Simulation summary

| compound | space group | case | method | remark | result |
|---|---|---|---|---|---|
| GeSi2N4 | I-42d | boron replacing germanium, site fraction 1/4 | DFT (PBEsol) | doubtful: it includes the strain energy of another functional's geometry | energy of substitution 0.3 eV |
| zinc-blende GaSb | F-43m | (110) surface, 8.8 Å film | PBE+D3(BJ) | doubtful: it includes the strain energy of another functional's geometry | surface energy per unit area 0.7 J/m² |
| In2S3 | R-3c | (0001) face, 5.8 Å slab | PW91 | - | ionization potential 5.9 eV |
| BeSnP2 | I-42d | - | r2SCAN+D3(BJ) | - | electron effective mass 0.33 mₑ |
| rutile-type RhO2 | - | (001) face, 9.3 Å slab | DFT (PBEsol) | doubtful: it includes the strain energy of another functional's geometry | surface energy per unit area 2.2 J/m² |
| CaSi2 | - | film with its surfaces parallel to the (11-20) planes, around 10 angstroms thick, outermost calcium swapped out for barium | DFT (PBE) | - | electronic density of states near the Fermi level (within about 0.2 eV) 0.235 states/eV per atom |
| Ti4CN3 | Pm-3m | - | DFT-LDA | - | ΔHf -2.0 eV atom⁻¹ |
| CuGaSSe | P3m1 | (11-20) surface, 7.9 Å film | PET-OMat-S (machine-learned potential) | - | surface energy per unit area 0.1 J/m² |